Calculated properties

| crystal | functional | remark | transition level above valence band (+1/0) [eV] | transition level below conduction band (+1/0) [eV] | transition level relative to the vacuum level (+1/0) [eV] | transition level above valence band (0/-1) [eV] | transition level below conduction band (0/-1) [eV] | transition level relative to the vacuum level (0/-1) [eV] |
|---|---|---|---|---|---|---|---|---|
| Se-site Pb in free-standing 2H-MoSe2 single layer | dielectric-dependent range-separated hybrid r²SCAN | such values missed their lab check | 0.56 | 1.88 | -5.43 | 1.69 | 0.75 | -4.30 |